Computed values

When a Si atom (bonded to 3 O at 1.61 to 1.63 Å and 1 Si at 2.32 Å; bonded to the added O; 1.3 Å into the amorphous SiO2 from the interface) at a Si dangling bond (backed by two O and one Si) with added OH (charge 0; 1.6 Å into the amorphous SiO2 from the interface) in a stack of SiO2/Si(110) interface is calculated with HSE06 ΔSCF (remark: atoms' shifts narrowly missed their lab check; one small model of the interface; the frozen core made Si's shifts 12% too large in test molecules), the Si 2p core-level shift (CLS) referenced to the same atom in the defect-free cell is 0.40 eV.

When the band of the Ga-O stretch of O bonded to Al and Ga (mixed with the Al-O stretch of O bonded to Al and Ga; one mode per cell) at the reacting site after the step AlMe2* → AlMe* + Me* (earlier: AlMe3 monomer dissociates at its bond to Me) on bare amorphous-InGaZnO4 surface (1.2 nm² supercell) is calculated with r²SCAN+rVV10 (remark: such values missed their lab check in r2SCAN+rVV10; one small patch, and a learned potential made the glass; the product may have lower forms), the harmonic normal-mode frequency is 535 cm-1.

When the Ga_Al–La_Al center in corundum (Al2O3) (charge +2, spin 1, about C1 symmetry, nucleus: O with 4 Al at 1.87 to 2.24 Å and 1 O at 2.11 Å, 7.3 Å from the atom with the most spin) is calculated with r²SCAN on HSE06 geometries, the ¹⁷O quadrupolar coupling constant CQ is -7.82 MHz and the atomic spin population (Voronoi partitioning) is 0.491 electrons.

We ran RPBE//r²SCAN+rVV10 on the reaction OH* + H2O2 → OOH* + H2O (surface group's replacement) on hydroxylated monoclinic-phase HfO2(-111) at 2.3 terminal plus 2.3 bridging OH per nm² (1.31 nm² surface cell) (remark: not checked against measurements; the barrier may be largely the molecule's release from another site; the reference surface relaxed to a lower form; the surface rearranged as it relaxed) and found that its activation energy from the adsorbed state is 0.26 eV, its transition-state energy relative to the separated reactants is -0.49 eV, its reverse activation barrier Ea,r with respect to the adsorbed products is -0.08 eV and its largest energy rise from any state to any later state along the reaction coordinate, including product desorption is 0.88 eV.

We ran TASK on N substituting for C close to the interface of SiO2 with the polar 4H-SiC surfaces (3.9 Å into the 4H-SiC from its (0001) silicon-face interface with SiO2 (interface 1)) (remark: one site in one model; the same calculation in HSE06 missed its lab check) and found that its thermodynamic charge-state transition energy (+1/-1) measured from the valence band top of 4H-SiC is 2.88 eV.

We ran r²SCAN+rVV10 on N-covered Ru(10-10) at a coverage of 17.4 N atoms/nm², starting from the clean surface (surface unit cell of 0.92 nm²) (remark: a rebuilt layer, which a real surface needn't reach; from a provisional projection; r2SCAN+rVV10's magnetism here may be an artefact) and found that its bond-averaged N-Ru ICOHP for added N atoms with Ru coordination number 3 is -5.25 eV and its ICOBI-derived mean bond order of N–Ru bonds formed by added N having 3 Ru in the first coordination shell is 0.78.

We ran r²SCAN+rVV10 on rock salt AlN with Li on 8.33% of the cation sites and Hf on 16.7% of the cation sites (stress-free, one quasi-random Al36Hf8Li4N48 cell) (remark: this method missed its lab check) and found that its energy difference from the wurtzite phase, E − E_wurtzite is 151.6 meV per formula unit.

We ran DD-RSH-CAM on a Mn_i center in orthorhombic Si2CN4 in Aea2 (remark: a lower state may be missing; this method missed its lab check) and found that its most positive stable charge state is 2 e.

When an Ir_Al center in cubic RhAl in Pm-3m is calculated with optB86b-vdW on r²SCAN geometries (remark: not checked against measurements), the dissolution energy of Ir with elemental bulk Ir and Al as reference states is 3.13 eV.

We ran LAK on r²SCAN geometries on an H atom (of a hydroxyl; nearest O at 0.974 and 2.15 Å; its O has Zn at 2.05 Å (which has 4 O), In at 2.23 Å (6 O), In at 2.27 Å (4 O)) at interstitial H (charge -1; as a hydroxyl; nearest metals In at 2.6 Å, Zn at 2.7 Å, In at 2.7 Å, Zn at 2.9 Å and Zn at 2.9 Å) in amorphous In-Zn oxide (In:Zn = 1:3) (remark: such values missed their lab check, which had only other elements; a learned potential made the glass; it may ionize in a larger cell; metals trap two of the electrons, and in HSE06 such forms are almost never as stable as charge +1; includes a lasting rearrangement of the glass) and found that its C_Q(²H) is 0.274 MHz and its η (EFG) is 0.02.

We ran transition-state theory on PBEsol with r²SCAN+rVV10's prefactor on a lone Al adatom at a step of W(110) whose edge runs along a close-packed row (remark: the same calculation in r2SCAN+rVV10 missed its lab check on barriers) and found that its rate constant k(25 °C) per path for descent of the step by hopping is 0.0010 s⁻¹, its rate constant k(100 °C) per path for descent of the step by hopping is 1.5 s⁻¹, its rate constant k(250 °C) per path for descent of the step by hopping is 6300 s⁻¹ and its rate constant k(400 °C) per path for descent of the step by hopping is 650000 s⁻¹.

We ran DD-r²SCAN + one-dimensional multiphonon theory with HSE06 coupling on the B_C–Va_C center in 4H-SiC in P6_3mc (on two quasi-cubic C lattice sites, total spin moment 0 μB in the +1 charge state and 1 μB in the 0 charge state) (remark: from an extrapolated curve; other routes probably dominate; such values missed their lab check badly, and real capture can be far faster) and found that its σn(T = 300 K) for direct multiphonon capture of an electron at a defect of charge +1 is 9.5e-18 cm².

When a (111) superlattice of rock-salt MgO and ZnO (2 and 1 cation planes in turn, stress-free, space group P-3m1, pseudocubic axes a ≤ b ≤ c, single domain at 0 K and fixed strain) is calculated with r²SCAN+rVV10 with PBEsol's Born charges and ε∞ (remark: not checked against measurements; r2SCAN+rVV10 misses the rise in permittivity seen in real (Be,Mg)O films), the dielectric constant perpendicular to the layers from a finite difference between ±1 MV/cm is 11.8, the induced polarization P_ind (1 MV/cm, E ⊥ layers) is 0.96 μC/cm2 and the energy storage density at 1 MV/cm perpendicular to the layers is 0.48 J/cm³.

We ran r²SCAN+rVV10 with HSE06 band edges on a Ca_Ge center in triclinic ordered GeSe0.75S0.25 in P-1 (ordered alloy, 2i site coordinated by 1 S and 2 Se, average bond length 2.53 Å, elemental reservoirs) (remark: not converged with the cell's size; not checked against measurements) and found that its E_form (EF at midgap) is -3.64 eV and its most stable charge state with the Fermi level at midgap is 0.00 e.

When the elementary step SiH2I2* → SiH2I* + I* on NiSi2(111) (Si termination) with CH2CHCH2 pre-adsorbed at 5.2 per nm² (1.15 nm² surface supercell) is calculated with rev-vdW-DF2 (remark: this method missed its lab check on clean surfaces' barriers; the layer has a lower arrangement that the search missed; the barrier may be too high, as the path starts above the reactants' lowest state; the surface itself rearranges; the layer rearranges into a higher form than its reference, and a lower one may exist; the search may have missed a lower arrangement of the layer; only an estimate, as no saddle converged; it binds differently on the clean surface), the ETS(covered) − ETS(clean), both relative to the gas phase is 1.53 eV.

We ran PBE0-D3(BJ) on r²SCAN+rVV10 geometries on the reaction La-O + NH3 → La-NH2 + H-O of one molecule with one La-O bond in amorphous phase of La2Si2O7 (attack at La in 8-fold O coordination, breaking a typical 2.64 Å bond to O, which has 1 Si and 3 La nearest neighbors and bond angles of 94°, 98° and 113° with that bond) (remark: a learned potential made the glass; the attacked bond doesn't fully break) and found that its calculated Γ–Γ gap of the periodic cell in the product configuration is 6.15 eV.

When the reaction 1/2 Cl2(g) → Cl(surface) on ZrN(100) slab, initially bare, with Cl surface coverage of 7.2 atoms per square nanometre (surface unit cell of 0.84 nm²) is calculated with rev-vdW-DF2//r²SCAN+rVV10 (remark: not checked against measurements), the mean reaction energy between zero coverage and this coverage is -2.74 eV and the ΔEr averaged over the coverage interval starting at 4.8 nm⁻² and ending at this coverage is -2.36 eV.

We ran r²SCAN+rVV10 on a gain peak (mostly the antisymmetric deformation of CH3 bonded to N; the higher in wavenumber of 2 such) in the infrared difference spectrum (after less before, reacting groups only, field normal to the surface, 20 cm-1 line width) of the step Hf(NMe2)4 → Hf(NMe2)3* + NMe2* on clean Ge(100)-p(2×2) with buckled dimers (1.3 nm² supercell) (remark: not checked against measurements; the product may have lower forms) and found that its IR intensity gain per cell, expressed as a single line of equal peak height is 6.8 km/mol.

When the C_As–Si_Al center in AlAs (q = 0, C3v) is calculated with PBEsol at r²SCAN's lattice (remark: further local modes may be missing), the d(C–Si) at the defect (64-atom host supercell, 1 k-point) is 1.912 Å.

When Si-doped polar orthorhombic (Pca2_1) Hf0.5Zr0.5O2 with Si on 3.12% of the cation sites and uncompensated vacancies on 3.12% of the O sites (zero stress, one Zr16Hf15SiO62 SQS supercell, coherent switching, oxygen moving across the cation planes, Pbcm pathway) is calculated with DFT (PBEsol) (remark: not checked against measurements), the ferroelectric switching energy barrier is 140.7 meV per formula unit, the energy of the polarization-reversed state with respect to the starting state, for a fixed dopant arrangement is 28.9 meV per formula unit and the spontaneous polarisation along c, taken as half the switched charge is 68.4 μC/cm2.

We ran ωB97X-D3(BJ) on the transition state of the gas-phase oxidative addition Rh(Me-amd)(CO) + H2S → RhH(Me-amd)(SH)(CO) (singlet path, step 2 of 2; Me-amd: N,N'-dimethylacetamidinate) and found that its interatomic distance R(S-H) for the bond cleaved during the reaction is 1.75 Å, its Mayer bond index of the S-H bond that the reaction cleaves is 0.40, its r_Rh–S (bond formed during the reaction) is 2.32 Å, its Mayer bond order (MBO) of the Rh–S bond created during the reaction is 0.76, its r_Rh–H (bond formed during the reaction) is 1.57 Å and its Mayer bond order (MBO) of the Rh–H bond created during the reaction is 0.65.

We ran DFT (PBEsol) on the band of the bend of NH bonded to N and two Rh (the higher in wavenumber of 2 such; one mode per cell) at the reacting site after the step N2H4 → NHNH2* + H* (N2H4 dissociates at a bond to H) on clean Rh(111) (1.0 nm² supercell) (remark: not checked against measurements; the product may have lower forms) and found that its IIR per cell (E ⊥ surface) is 0.0 km/mol.

We ran harmonic transition-state theory on rev-vdW-DF2 on the reaction CoCp(CO)2* → CoCp(CO)* + CO* on Co/Si-terminated CoSi(100) precovered with 20.5 Co per nm² (1.56 nm² surface supercell) (remark: this method missed its lab check on clean surfaces' barriers; a pose with a barely broken bond is lower; an adsorbate's ring lies on the surface, and has nearly left its metal; an adsorbed state may be short-lived; it may split as it lands; no saddle was found on the path; may be too fast, as any rise to the separated fragments isn't counted) and found that its decadic logarithm of the forward rate coefficient in s⁻¹ at 200 °C is 12.7, its decadic logarithm of the forward rate coefficient in s⁻¹ at 300 °C is 12.8 and its decadic logarithm of the forward rate coefficient in s⁻¹ at 400 °C is 12.8.

When the oxidative addition (OA) of gaseous H2S to gaseous Ir(acac)(CO)2 giving gaseous IrH(acac)(SH)(CO)2 (acac: acetylacetonate) is calculated with PW6B95-D3(BJ)//ωB97X-D3(BJ) (remark: the same calculation in ωB97M-V missed its lab check on transition metals' reaction enthalpies), the molar reaction enthalpy ΔrH at T = 298 K is -10.7 kJ/mol.

When a Mg atom (in C5H5Mg; bonded to 5 C, and to 3 Pd of the surface) of reacted MgCp2 (split into C5H5Mg (on Pd) and C5H5 (on Pd)) on bare Pd(111) (coverage 0.95 per nm²) is calculated with PBEsol ΔSCF on r²SCAN+rVV10 geometries (remark: not checked against measurements; other products may be lower), the core-level Mg 2p3/2 binding-energy shift (relative to Mg bonded to 10 C in gaseous MgCp2, after adding the adsorbate-free surface's work function) is -1.86 eV.

When an In atom (bonded to 5 O at 2.04 to 2.17 Å) in amorphous In-Ga-Zn oxide (In:Ga:Zn = 3:2:1) (defect-free, quenched sample 8) is calculated with r²SCAN with semicore states (remark: such values missed their lab check, which had only other elements; a learned potential made the glass), the nuclear quadrupole interaction constant C_Q(¹¹⁵In) is -235 MHz.

We ran r²SCAN+rVV10 on one Ru atom coadsorbed with 0.25 monolayer of C on Ir(111) (remark: not checked against measurements; the search for paths was incomplete; the added element's arrangement is assumed) and found that its Ed (hopping, easiest direction) is 1.416 eV.

When an Ru atom inserted into amorphous GeO2 (charge state q = +1, lowest-energy site per supercell, averaged over supercells) is calculated with r2SCAN meta-GGA (remark: a learned potential made the glass), the QTAIM charge of Ru is 1.27 e and the total magnetic moment is 1 μB.

We ran LC-ωPBE-D3(BJ)/SMD//B3LYP-D4 with no outer waters on the aqueous conversion of [Cd(C3H4N2)2(H2O)4]²⁺ (octahedral, singlet, ligand bound by 2 ring N, protonated at ring N ×2) to [Cd(C3H4N2)2(H2O)3]²⁺ (trigonal bipyramidal, singlet, ligand bound by 2 ring N, protonated at ring N ×2) (balanced by liquid water; ligand, in any protonation state: imidazole) (remark: not checked against measurements) and found that its standard Gibbs free energy change at 25 °C is 0.8 kJ/mol.

We ran RPBE//r²SCAN+rVV10 on the ligand transfer F* + SiCl(CH3)3 → Cl* + SiF(CH3)3, which hands Cl to a top Al atom (originally bonded to 6 F) on α-AlF3(01-12) at its sixfold-coordinated site (surface unit cell of 1.92 nm²) (remark: r2SCAN+rVV10 missed its lab check on barriers; a higher saddle may lie on the way; a lower path may exist; the barrier may be largely the molecule's release from another site) and found that its activation energy from the adsorbed state is 2.25 eV, its transition-state energy relative to the separated reactants is 2.22 eV and its reverse barrier height referenced to the adsorbed products is 1.47 eV.

When one He atom in amorphous phase of GeSe2 is calculated with rev-vdW-DF2 on r²SCAN+rVV10 geometries (remark: not checked against measurements; a learned potential made the glass), the median permeation activation energy EP (5 cells, maximum along the most favorable pathway through the glass, measured from the free gas) is 0.31 eV and the median diffusion barrier over 5 cells (highest point on the lowest-barrier path through the glass, relative to the lowest-energy site) is 0.36 eV.

When a S_O center in ordered Hf0.5Zr0.5O2 in Pc (on the O sublattice with 2 Hf and 1 Zr neighbours, average bond length 2.11 Å, total magnetization 1 μB for q = +3 and 0 μB for q = +2, in a metastable structure at q = +3) is calculated with DD-r²SCAN (remark: one charge is never the lowest (negative U); such values missed their lab check), the lattice relaxation energy in charge state +3, starting from the relaxed structure of charge state +2 is 0.93 eV, the Huang–Rhys factor S for relaxation in charge state +3 from the geometry of charge state +2 is 28, the effective mode energy in charge state +3, one-dimensional +3/+2 configuration coordinate is 26 meV, the lattice relaxation energy in charge state +2, starting from the relaxed structure of charge state +3 is 1.37 eV, the Huang–Rhys factor S for relaxation in charge state +2 from the geometry of charge state +3 is 40 and the effective mode energy in charge state +2, one-dimensional +3/+2 configuration coordinate is 30 meV.